Compound  System  Theory  Remark  Si-Ge bond length of the newly formed bond in the product [Å]  H-Ge bond length of the newly formed bond in the product [Å]
clean Si(001)-(2×1)  reaction Si2H6(g) → Si2H5* + H* (dissociative adsorption) at neighbouring atoms of two dimers in one row (bare Ge and bare Ge), 2.36 nm² cell  r²SCAN+rVV10  a state with two lone dangling bonds may have a lower, spin-polarized form  2.38  1.53
clean Ge(001)-(2×1)  reaction SiH2Cl2(g) → SiHCl2* + H* (dissociative adsorption) at the two atoms of one dimer (bare Ge and bare Ge), 2.56 nm² cell  r²SCAN+rVV10  -  2.36  1.54